Simulation summary

With r²SCAN+rVV10, we obtain for Ba3SnP3 [P21/c] (at 300 K) a lattice thermal conductivity (a) of 0.70 W/(m K), a lattice thermal conductivity (b) of 0.69 W/(m K) and a lattice thermal conductivity (c) of 0.90 W/(m K).
Calculations on Ba5Ir2O10 [C2221] with r²SCAN yield a net magnetic moment of 0.00 μB/atom.
With HSE, we obtain for Ti3Ni4Sb4 [I-42m] an electronic permittivity of 18.9, a refractive index of 4.35, a birefringence of 0.027, a reflectance below the gap of 0.392 and an electronic polarisability of 41.1 Å³ per formula unit.
With HSE06+SOC, we obtain for conduction electrons in Sr2CaMoO6 [Fm-3m] a Seebeck coefficient at 900 K (doping 1e+18 per cm³) of -764 μV/K, a Seebeck coefficient at 900 K (doping 1e+19 per cm³) of -566 μV/K, a Seebeck coefficient at 900 K (doping 1e+20 per cm³) of -369 μV/K and a Seebeck coefficient at 900 K (doping 1e+21 per cm³) of -179 μV/K.
Calculations on BaSF6 [C2] with r²SCAN yield a strongest Raman line of 457 cm-1, a strongest Raman line percent of area of 17, a strongest Raman line efficiency of 52 ×10⁻⁹ per cm per sr, a total Raman efficiency of 310 ×10⁻⁹ per cm per sr and a mean electronic permittivity of 2.43.
With r²SCAN, we obtain for LiNbO3-type MgTiO3 [R3c] (at 300 K) a lattice thermal conductivity (a) of 13 W/(m K), a lattice thermal conductivity (b) of 13 W/(m K) and a lattice thermal conductivity (c) of 12 W/(m K). Experiment gives MgTiO3 (R-3) a thermal conductivity of 7.53 W/(m K) (commercial dielectric ceramic grade) and a thermal conductivity of 6.7 W/(m K) (ceramic, 298 K, 1.7% porosity).
Calculations on La2CuP2O [C2/m] with r²SCAN yield a rms displacement along one axis at 298 K (La) of 0.076 Å, a rms displacement along one axis at 298 K (Cu) of 0.095 Å, a rms displacement along one axis at 298 K (P) of 0.088 Å and a rms displacement along one axis at 298 K (O) of 0.087 Å.
Calculations on MgHg2Te3 [Cc] with r²SCAN+rVV10 and r²SCAN yield a largest longitudinal e of 0.12 C/m², a largest longitudinal d of 3.3 pC/N, a largest shear d of 7.2 pC/N, a size of hydrostatic d of 0.2 pC/N, a largest longitudinal g of 24.3 mV m/N and a largest thickness coupling k2 of 0.2 %.